[DFT (PBEsol)] Fe2AsBr [P-6m2, #187]: formation energy = 0.1 eV atom⁻¹
[DFT (PBEsol)] lacunar spinel Mo4AlS8 [F-43m, #216], +0.75% isotropic strain within the (001) plane: net magnetization = 0.0 Bohr magnetons per atom
[MACE-MPA-0 (machine-learned potential)] SnZrBi2Br2, sheet: formation energy = -0.5 eV atom⁻¹
[DFT (PBE)] VTaNbC3 (vanadium tantalum niobium carbide) [C2/m, #12], ordered C2/m structure with 56% unlike-atom pairs: calculated energy band gap = 0.0 eV